[r2SCAN with half a core hole] amorphous InGaZnO4 (cooled at 3 K/ps), O atom (neighbours Ga at 1.87 Å (which has 4 O), Zn at 1.99 Å (4 O), In at 2.04 Å (5 O)), defect-free, quenched sample 2, 1 eV broadening, energy scale calibrated to ZnO's measured peak (remark: not checked against measurements; a learned potential made the glass): peak cross-section of the O K-edge absorption (1st of 2 peaks) = 1.10 Mb, peak cross-section of the O K-edge absorption (2nd of 2 peaks) = 0.48 Mb